Simulation summary

1. Ti3RhSi3 (Cmcm): r2SCAN meta-GGA imaginary dielectric function ε2 (interband only) at 3 eV 13, imaginary dielectric function ε2 (interband only) at 5 eV 9.6
2. ZrNiRhIn (F-43m): r2SCAN meta-GGA imaginary dielectric function ε2 (interband only) at 3 eV 16, imaginary dielectric function ε2 (interband only) at 5 eV 9.4